Calculated properties

Task: estimate the PBE0 result for monoclinic yttrium indium oxide (YIn3O6) in No. 7 (remark: doubtful: it includes the strain energy of another functional's geometry).
Answer: energy of mixing from In2O3 and Y2O3 in the Pbcn structure 5.768 meV/atom